Calculated properties

crystal & space group & method & remark & theoretical minimum direct band gap [eV] \\
\hline
RuGa2 & Fddd & GGA-PBEsol & doubtful: the gap is so narrow that the bands may be crossed or inverted & 0.978 \\
CsAgSnCl6 & P312 & HSE & - & 3.332 \\
SnF2 & C2/m & evGW@r²SCAN & - & 4.409 \\
Tl2PdHgCl6 & C2/m & B3PW91 & - & 3.244 \\